Computed values

With LDA, we obtain for a neutral Al-on-As antisite (site 1 of 8) in GaAl3As4 (Cm) (32-atom cell, from the pure elements) (remark: doubtful: it includes the strain energy of another functional's geometry) a defect formation energy of 3.25 eV.

Calculations on the $\mathrm{V_{Te}}^{0}$ defect (site 1 of 3) in Se1 Sr6 Te5 (C2/m) (36-atom cell) with HSE yield a calculated max. energy gap near E$_{F}$ of 1.685 eV, a total magnetic moment per cell of 0.000 Bohr magnetons and a largest local spin magnetic moment μ$_{spin}$ of 0.000 Bohr magnetons.

Calculations on Nb3 P8 Ta1 (P1) with HSE yield a calculated band-gap energy of 0.00 eV.

With BEEF-vdW, we obtain for Cu1 In2 S2 Se2 (C2) a DOS within ~0.4 eV of E$_{F}$ of 0.666 states/eV per atom.